Simulation summary

gas-phase DEA pathway from MoCl5(NCO) to the fragment anion NCO⁻ and its neutral counterpart MoCl5; r²SCAN-D4//ωB97X-D3(BJ) (remark: not checked against measurements); thermodynamic energy threshold E_thr at 0 K -1.39 eV
gas-phase dissociative ionization e⁻ + RhCp(PMe3) → Rh(PMe3)⁺ + Cp + 2 e⁻; PBE0-D3(BJ)//ωB97X-D3(BJ) (remark: not checked against measurements; a ground state's spin is unsure); thermodynamic energy threshold E_thr at 0 K 8.95 eV
gas-phase dissociative electron attachment e⁻ + InMeBr2 → InMeBr⁻ + Br; B2GP-PLYP-D3(BJ)//ωB97X-D3(BJ) (remark: not checked against measurements); thermodynamic energy threshold E_thr at 0 K 1.25 eV
the gas-phase dissociative ionization e⁻ + ZnEt(NHMe) → Zn(NHMe)⁺ + C2H5 + 2 e⁻; CCSD(T)//ωB97X-D3(BJ) (remark: not checked against measurements; a ground state's spin is unsure; spin-contaminated); thermodynamic energy threshold E_thr at 0 K 10.85 eV
gas-phase dissociative electron attachment e⁻ + SnH2Et2 → SnH2Et + C2H5⁻; CCSD(T)//ωB97X-D3(BJ) (remark: not checked against measurements); thermodynamic energy threshold E_thr at 0 K 3.01 eV
gas-phase electron-impact dissociative ionization e + CFCl2I → CCl2I⁺ + F + 2e; ωB97M-V//ωB97X-D3(BJ); thermodynamic energy threshold E_thr at 0 K 12.24 eV
gas-phase dissociative ionization e⁻ + Hf(NMe2)(OH) → Hf(NMe2) + OH⁺ + 2 e⁻; r²SCAN-D4//ωB97X-D3(BJ) (remark: not checked against measurements); thermodynamic energy threshold E_thr at 0 K 18.40 eV
Cl⁻ formation from gaseous AsFCl by electron-induced ion-pair dissociation, leaving AsF⁺; B2GP-PLYP-D3(BJ)//ωB97X-D3(BJ) (remark: not checked against measurements); thermodynamic energy threshold E_thr at 0 K 9.02 eV
gas-phase dissociative ionization e⁻ + BH2(OtBu) → BH2⁺ + OtBu + 2 e⁻; PBE0-D3(BJ)//ωB97X-D3(BJ) (remark: not checked against measurements); thermodynamic energy threshold E_thr at 0 K 14.26 eV
the gas-phase ion-pair formation e⁻ + YI2(OH) → YI(OH)⁺ + I⁻ + e⁻; B2GP-PLYP-D3(BJ)//ωB97X-D3(BJ) (remark: not checked against measurements); thermodynamic energy threshold E_thr at 0 K 7.09 eV
gas-phase ion-pair formation e⁻ + AsCl2(SMe) → AsCl(SMe)⁺ + Cl⁻ + e⁻; CCSD(T)//ωB97X-D3(BJ) (remark: not checked against measurements); thermodynamic energy threshold E_thr at 0 K 7.21 eV
gas-phase dissociative electron attachment e⁻ + Si(NMe2)3(NEtMe) → Si(NMe2)3⁻ + NEtMe; r²SCAN-D4//ωB97X-D3(BJ) (remark: not checked against measurements); thermodynamic energy threshold E_thr at 0 K 2.93 eV
gas-phase negative ion formation via e⁻ + RuH2Cl2 → RuHCl2 + H⁻; ωB97M-V//ωB97X-D3(BJ) (remark: not checked against measurements); thermodynamic energy threshold E_thr at 0 K 1.61 eV
Cl⁻ formation from gaseous AlCl2(NH2) by electron-induced ion-pair dissociation, leaving AlCl(NH2)⁺; r²SCAN-D4//ωB97X-D3(BJ) (remark: not checked against measurements); thermodynamic energy threshold E_thr at 0 K 8.86 eV
Br⁻ formation from gaseous RuBr2(CO)3 by electron-induced ion-pair dissociation, leaving RuBr(CO)3⁺; ωB97M-V//ωB97X-D3(BJ) (remark: not checked against measurements); thermodynamic energy threshold E_thr at 0 K 7.11 eV
gas-phase electron-impact dissociative ionization e + CrBr2 → CrBr⁺ + Br + 2e; CCSD(T)//ωB97X-D3(BJ) (remark: not checked against measurements); thermodynamic energy threshold E_thr at 0 K 11.46 eV
the gas-phase dissociative ionization e⁻ + W(CO)(NH3) → W(CO) + NH3⁺ + 2 e⁻; ωB97M-V//ωB97X-D3(BJ) (remark: not checked against measurements; a ground state's spin is unsure); thermodynamic energy threshold E_thr at 0 K 11.77 eV
electron-induced dipolar dissociation of gaseous SiCl3(OH) into SiCl3⁺ and OH⁻; PBE0-D3(BJ)//ωB97X-D3(BJ) (remark: not checked against measurements); thermodynamic energy threshold E_thr at 0 K 11.65 eV
gas-phase ion-pair formation e⁻ + Zr(OMe)3 → Zr(OMe)2⁺ + OCH3⁻ + e⁻; CCSD(T)//ωB97X-D3(BJ) (remark: not checked against measurements); thermodynamic energy threshold E_thr at 0 K 9.50 eV
gas-phase dissociative ionization e⁻ + GeMe2Cl → GeMeCl + CH3⁺ + 2 e⁻; CCSD(T)//ωB97X-D3(BJ) (remark: not checked against measurements); thermodynamic energy threshold E_thr at 0 K 11.51 eV
gas-phase ion-pair formation e⁻ + Mo(EtCp)(NO) → Mo(EtCp)⁺ (rearranged) + NO⁻ + e⁻; B2GP-PLYP-D3(BJ)//ωB97X-D3(BJ) (remark: not checked against measurements; a ground state's spin is unsure; spin-contaminated); thermodynamic energy threshold E_thr at 0 K 8.68 eV
gas-phase dissociative electron attachment e⁻ + Sb(vinyl)Cl2 → SbCl2⁻ + C2H3; r²SCAN-D4//ωB97X-D3(BJ) (remark: not checked against measurements; a ground state's spin is unsure); thermodynamic energy threshold E_thr at 0 K 0.86 eV
gas-phase dissociative electron attachment e⁻ + GaMe2(nPr) → GaMe(nPr) + CH3⁻; PBE0-D3(BJ)//ωB97X-D3(BJ) (remark: not checked against measurements); thermodynamic energy threshold E_thr at 0 K 3.20 eV
gas-phase ion-pair formation e⁻ + SnH2(OMe)2 → SnH(OMe)2⁺ + H⁻ + e⁻; PBE0-D3(BJ)//ωB97X-D3(BJ) (remark: not checked against measurements); thermodynamic energy threshold E_thr at 0 K 9.72 eV
gas-phase dissociative electron attachment e⁻ + AsCl2(OtBu) → AsCl(OtBu) + Cl⁻; r²SCAN-D4//ωB97X-D3(BJ) (remark: not checked against measurements); thermodynamic energy threshold E_thr at 0 K -0.25 eV
dissociative attachment of a free electron to TaFCl4 (gas phase, products TaCl4⁻ and F); ωB97M-V//ωB97X-D3(BJ) (remark: not checked against measurements; a ground state's spin is unsure); thermodynamic energy threshold E_thr at 0 K 3.35 eV
capture of a free electron by vapor-phase Zr(SiH3)Cl3 with dissociation to ZrCl3⁻ + SiH3; PBE0-D3(BJ)//ωB97X-D3(BJ) (remark: not checked against measurements; a ground state's spin is unsure); thermodynamic energy threshold E_thr at 0 K 1.03 eV
the gas-phase dissociative electron attachment e⁻ + RuMe → Ru⁻ + CH3; B2GP-PLYP-D3(BJ)//ωB97X-D3(BJ) (remark: not checked against measurements; an atom's spin-orbit lowering may be too small); thermodynamic energy threshold E_thr at 0 K 1.36 eV
the gas-phase dissociative ionization e⁻ + WF5(OSiMe3) → WF5⁺ + OSiMe3 + 2 e⁻; PBE0-D3(BJ)//ωB97X-D3(BJ) (remark: not checked against measurements); thermodynamic energy threshold E_thr at 0 K 13.64 eV
gas-phase negative ion formation via e⁻ + GeH2F2 → GeHF2 + H⁻; ωB97M-V//ωB97X-D3(BJ) (remark: not checked against measurements); thermodynamic energy threshold E_thr at 0 K 2.73 eV
gas-phase dissociative ionization e⁻ + BH3(NMe3) → BH2(NMe3) + H⁺ + 2 e⁻; B2GP-PLYP-D3(BJ)//ωB97X-D3(BJ) (remark: not checked against measurements); thermodynamic energy threshold E_thr at 0 K 17.84 eV
La(SiH3)2⁺ (isomerized) + SiH3 + 2e⁻ channel in electron-impact ionization of gas-phase La(SiH3)3; CCSD(T)//ωB97X-D3(BJ) (remark: not checked against measurements); thermodynamic energy threshold E_thr at 0 K 7.56 eV